Formula	Symmetry	Case	Method	Result
BiO13P3Sr4	P2_1/m, no. 11	-	r2SCAN shifted to the HSE06 gap	refractive index nb at 589 nm 1.75; refractive index for 589 nm light polarised at an angle of 28° to the a-axis 1.77; principal refractive index at 589 nm (axis inclined 58° to c) 1.79
CoYb3	Pnma, no. 62	-	r2SCAN	⟨q_Bader⟩(Yb) 0.72 e; ⟨q_Bader⟩(Co) -2.17 e
Co3Ir3V2	Pmmm, no. 47	Mössbauer hyperfine parameters of 193Ir	r2SCAN	mean isomer shift δ with respect to metallic iridium 1.34 mm/s
O7P2PdSr	Imma, no. 74	-	HSE06	calculated E_gap 2.5 eV
AgMgAlF6	P-31c	-	r2SCAN	dE_g/dP -26.7 meV/GPa; calculated band gap volume deformation potential 1.44 eV; calculated aV (lowest direct gap) 1.44 eV; B 53.7 GPa
BaCuP3Si2	P2_1/m, no. 11	-	r2SCAN with spin–orbit coupling	valence-band spin splitting Δv 0.00 meV; linear-in-k valence-band spin-splitting parameter 0.00 eV Å; CB spin splitting 0.00 meV; spin-splitting parameter α of the conduction band 0.00 eV Å
OP2Sr4	Cmce, no. 64	-	r2SCAN+rVV10	E_f -1.8 eV per atom
Mn2SbSe6Tl3	C2/m, no. 12	-	r2SCAN+rVV10	magnitude of the spin contribution to the manganese magnetic moment in the presence of SOC 4.15 Bohr magnetons; total spin moment (SOC included) 8.21 μB per formula unit
Fe4Co4Ni5	I4/m	-	r2SCAN	compression modulus 202 GPa
Gd2AlGe2	C2/c	155Gd Mössbauer spectrum	r2SCAN	Gd isomer shift relative to the SmPd3 source 0.51 mm/s; nuclear quadrupole coupling constant of gadolinium -1.22 mm/s; principal EFG component Vzz at the Gd site -2.77 ×10²¹ V/m²; (Vxx − Vyy)/Vzz at the Gd site 0.70
Ag5Ca2Zn5	Pmmm, no. 47	-	r2SCAN	D(EF) 0.42 per eV per atom
GeIrSi2Sr	I4mm, no. 107	-	r2SCAN	ħω_p 4.05 eV; rms band velocity at the Fermi level 5.82 ×10⁵ m/s; product of resistivity and mean free path 18.6 ×10⁻¹⁶ Ω m²; minimum plasma energy ħω_p 3.81 eV; largest principal value of ωp 4.48 eV; resistivity scaling figure of merit ρλ for the best axis 15.2 ×10⁻¹⁶ Ω m²
LaNiNpO6	P-31c, no. 163	-	r2SCAN+U	absolute value of the nuclear quadrupole coupling constant of nickel 2.23 MHz; highest NQR transition frequency for Ni 1.11 MHz; principal EFG component Vzz at the O site -3.13 ×10²¹ V/m²; (Vxx − Vyy)/Vzz at the O site 0.90; absolute value of the nuclear quadrupole coupling constant of oxygen 1.94 MHz; highest NQR transition frequency for O 0.521 MHz
C13H12O2	P-1	-	r2SCAN with spin–orbit coupling	valence-band spin splitting Δv 0.00 meV; linear-in-k valence-band spin-splitting parameter 0.00 eV Å; CB spin splitting 0.00 meV; spin-splitting parameter α of the conduction band 0.00 eV Å
ClIN	P2_1/c, no. 14	-	r2SCAN+rVV10	principal EFG component Vzz at the N site -11.5 ×10²¹ V/m²; (Vxx − Vyy)/Vzz at the N site 0.00; absolute value of the nuclear quadrupole coupling constant of nitrogen 5.67 MHz; highest NQR transition frequency for N 4.26 MHz; principal EFG component Vzz at the I site 186 ×10²¹ V/m²; (Vxx − Vyy)/Vzz at the I site 0.08
Ga3IrSc3Sn2	P-62m, no. 189	-	r2SCAN	nearest-neighbour Ir–Ga distance 2.61 Å; nearest-neighbour Sc–Ir distance 2.71 Å; nearest-neighbour Ga–Sn distance 2.78 Å